First-principles data

| Compound | Symmetry | System | Functional | Remark | Result | expt. |
|---|---|---|---|---|---|---|
| CrMn₂O₆ | - | nanosheet | LDA | - | max. atomic spin moment m_s 2.650 μ_B | - |
| TiWSi4 | F222 | Hf substituting for Ti, 1 in 6 | PBE | - | N(E) within ~0.4 eV of E_F 0.337 states/eV per atom | - |
| ordered Si₀.₀₆₂₅Ge₀.₉₃₇₅ | P3m1, No. 156 | - | PBEsol | - | length of lattice vector a 4.003 Å; unit-cell parameter c 26.23 Å | - |
| ordered In₀.₄Ga₀.₆As₀.₈Sb₀.₂(112̄0) surface | R3m, No. 160 | slab thickness = 4.2 Å | r²SCAN | - | IP 5.34 eV | - |
| GaAlP2 | P-4m2 | (100) surface, 5.8 Å film | PBEsol+D3 | - | IP 5.61 eV | - |
| ordered Mg₀.₅Zn₀.₅Ag₃ | P4/mmm, No. 123 | Cd replacing Mg (Cd_Mg), 1-in-4 replacement | PBEsol | - | substitution energy E_sub 0.48 eV | - |
| ordered MgSe₀.₇₅Te₀.₂₅(010) surface | Cm, No. 8 | slab thickness = 4.3 Å | PBEsol | - | computed bandgap 2.95 eV | - |
| CsBa2PI2 | P-6m2 | - | r²SCAN | - | length of lattice vector a 4.715 Å; unit-cell parameter c 13.87 Å | - |
| Sc2AlN3 | Immm | (010) surface, 8.9 Å film | MACE-MPA-0 (machine-learned potential) | - | specific surface energy 1.14 J/m^2 | - |
| Ta₂O₅(010) surface | Cmmm, No. 65 | slab thickness = 12.9 Å | MACE-MPA-0 (machine-learned potential) | - | specific surface energy 0.69 J/m^2 | - |
| brookite (TiO₂) | - | (010) surface plane, slab thickness = 9.2 Å | r²SCAN | - | IP 8.29 eV | TiO2 (anatase, I41/amd): ionisation energy = 7.3 eV (valence band maximum relative to vacuum) |
| ordered Sn₀.₅Ge₀.₅S₂ | I4₁/a, No. 88 | nanosheet, layer count 3 | PBE+D3(BJ) | - | IP 5.82 eV | - |
| SnSSe | P3̄m1, No. 164 | I replacing Se (I_Se), 1-in-8 replacement | PBE+D3 | doubtful: it includes the strain energy of another functional's geometry | substitution energy E_sub -0.08 eV | - |
| Li2AuGa | F-43m | Mn substituting for Li (next to 4 Ga and 4 Li), 1 in 16 | PBEsol | - | N(E) within ~0.4 eV of E_F 0.333 states/eV per atom; spin polarisation in the vicinity of the Fermi level -10.29 %; total magnetization of the cell 3.446 μ_B; max. atomic spin moment m_s 3.422 μ_B | - |
| ordered In₀.₈Ga₀.₂P | Cm, No. 8 | neutral Ga-on-In antisite defect (Ga_In) (site 3 of 4), 30-atom simulation cell, with respect to the elemental phases | MACE-MPA-0 (machine-learned potential) | - | ΔE_f -0.32 eV | - |
| AlB2-type LuB2 | P6/mmm | (11-20) surface, 11.3 Å film | rev-vdW-DF2 | - | work function 3.64 eV | - |
| Pt₃TeSe₅ | P31m, No. 157 | - | rev-vdW-DF2 | - | length of lattice vector a 6.643 Å; unit-cell parameter c 5.039 Å | - |
| CsICl₂(112̄0) surface | R3̄m, No. 166 | slab thickness = 15.0 Å | HSE06@PBE | - | IP 6.40 eV | - |
| BN | - | Si replacing B (Si_B) in a sheet, biaxial ε_∥ = +1.6%, doping level 1 in 16 | PBEsol | - | total magnetization of the cell 1 μ_B; max. atomic spin moment m_s 0.241 μ_B | - |
| Zr₂GaBiTe₂ | P4̄m2, No. 115 | neutral Ga-on-Te antisite defect (Ga_Te), 24-atom simulation cell, with respect to the elemental phases | PET-MAD-S 1.6 (machine-learned potential) | - | ΔE_f 1.55 eV | - |
| CdCl₂ | R3̄m, No. 166 | nanosheet, layer count 4 | PBE+D3(BJ) | - | conduction band minimum below the vacuum level 4.34 eV | - |
| OsSbSe | P2₁/c, No. 14 | - | PBE | doubtful: it includes the strain energy of another functional's geometry | heat of formation -0.07 eV atom⁻¹ | - |
| PtPd | - | (100)-cut slab, thickness ≈ 9 Å, indexed as {111} in the underlying cubic cell, Ni substituted for the outermost Pd | PBE | - | magnetic moment per atom 0.51 Bohr magnetons per atom | - |
| GeBiSbTe4 | R3m | - | MACE-MPA-0 (machine-learned potential) | doubtful: it includes the strain energy of another functional's geometry | heat of formation -0.18 eV atom⁻¹ | - |
| α-quartz SiO₂(0001) surface | P3₁21, No. 152 | slab thickness = 5.4 Å | PBEsol | - | average nearest-neighbor distance 1.576 Å; geometric slab thickness excluding atomic radii 4.482 Å; shortest nearest-neighbor distance 1.521 Å | - |
| TaNbCP | P6̄m2, No. 187 | - | PBE | - | heat of formation -0.14 eV atom⁻¹ | - |
| ThSbTe | P4/nmm | (100) surface, 10.9 Å film | r2SCAN+SOC | - | N(E) within ~0.2 eV of E_F 0.420 states/eV per atom | - |
| Zr₅C₂N₃(100) surface | C2/m, No. 12 | slab thickness = 7.3 Å | r²SCAN | - | work function 2.50 eV | - |
| ordered Hf₀.₆Zr₀.₄S₁.₈Se₀.₂ | Cm, No. 8 | nanosheet, 1 ML | LDA | - | computed min. direct gap 0.958 eV | - |
| ordered HgSe₀.₁₂₅S₀.₁₂₅Te₀.₇₅ | Amm2, No. 38 | - | PET-OMat-S (machine-learned potential) | - | isotropic aggregate V_S 1.362 km s⁻¹; Debye temperature from elastic wave velocities 139.4 K | - |
| Hf2Zr2CN3 | P-3m1 | - | PBEsol | - | volume per atom 11.8 Å3/atom | - |
| GeSb₂SeTe₃ | R3m, No. 160 | nanosheet, 1 ML | SevenNet-0 (machine-learned potential) | doubtful: it includes the strain energy of another functional's geometry | heat of formation -0.18 eV atom⁻¹ | - |